## Y2MnZnC (100) in P4/mmm, terminated by YZn over YMnC
r²SCAN results
WF: 3.09 eV